{"compound": "aluminum cluster (n = 6) on a graphene support", "system": "lowest form found, unreacted with the surface", "method": "rev-vdW-DF2", "remark": "the same calculation in r2SCAN+rVV10 missed its lab check; the program warned about an electronic state", "average adatom–adatom binding energy per atom of the cluster, isolated-adatom reference (positive = attractive) [eV]": 0.88, "energy per atom relative to the bulk metal [eV]": 1.37, "E_b = (E_slab + n E_atom − E_cluster/slab)/n [eV]": 1.98, "E_4 + E_2 − E_N (adsorbed clusters, N the total number of atoms) [eV]": 3.12, "E_3 + E_3 − E_N (adsorbed clusters, N the total number of atoms) [eV]": 3.45}
{"compound": "a 5-atom Fe cluster on Ru(0001)", "system": "lowest form found, unreacted with the surface", "method": "RPBE", "remark": "the same calculation in r2SCAN+rVV10 missed its lab check; its magnetic state differs between methods", "average adatom–adatom binding energy per atom of the cluster, isolated-adatom reference (positive = attractive) [eV]": 0.17, "energy per atom relative to the bulk metal [eV]": 0.36, "E_b = (E_slab + n E_atom − E_cluster/slab)/n [eV]": 3.91, "E_3 + E_2 − E_N (adsorbed clusters, N the total number of atoms) [eV]": 0.49}
{"compound": "3-atom Mo cluster on the bare AlN(10-10) surface", "system": "lowest form found, unreacted with the surface", "method": "r²SCAN+rVV10", "remark": "this method missed its lab check", "average adatom–adatom binding energy per atom of the cluster, isolated-adatom reference (positive = attractive) [eV]": 1.36, "binding energy of one atom to the rest of the adsorbed cluster, relative to an isolated adatom (positive if bound) [eV]": 1.80, "energy per atom relative to the bulk metal [eV]": 2.44, "E_b = (E_slab + n E_atom − E_cluster/slab)/n [eV]": 3.55}
{"compound": "4-atom nickel nucleus on the surface of monolayer WS2", "system": "lowest form found, unreacted with the surface", "method": "r²SCAN+rVV10", "remark": "this method missed its lab check", "average adatom–adatom binding energy per atom of the cluster, isolated-adatom reference (positive = attractive) [eV]": 0.13, "binding energy of one atom to the rest of the adsorbed cluster, relative to an isolated adatom (positive if bound) [eV]": 0.18, "energy per atom relative to the bulk metal [eV]": 1.73, "E_b = (E_slab + n E_atom − E_cluster/slab)/n [eV]": 3.12, "E_2 + E_2 − E_N (adsorbed clusters, N the total number of atoms) [eV]": 0.33}